At the HSE06 hybrid DFT level, tetragonal ordered Hf₀.₅Zr₀.₅GeO₄ (space group I4̄m2) shows a computed direct band gap of 6.291 eV.